First-principles data

| Compound | Space group | System | Method | Rh–H separation in the most stable configuration found [angstrom] |
|---|---|---|---|---|
| cubic copper | Fm-3m | Rh_Cu-H_i pair, supercell size: 108 sites | r²SCAN | 1.73 |